Compound  Space group  Method  Result
Ti2Rh2ZnCu  C2/m  r2SCAN  average distance between Zn and its 12 nearest neighbours 2.744 Å; average distance between Cu and its 12 nearest neighbours 2.734 Å
Sc12Ga2AlZn  Imm2  r2SCAN  average distance between Zn and its 12 nearest neighbours 3.095 Å
Cu8Li5Zn  C2/m  r2SCAN  average distance between Zn and its 12 nearest neighbours 2.577 Å; average distance between Li and its 12 nearest neighbours 2.580 Å
Cu$_8$Li$_3$Zn$_3$  C2/m, No. 12  r2SCAN  average distance between Zn and its 12 nearest neighbours 2.573 Å; average distance between Li and its 12 nearest neighbours 2.574 Å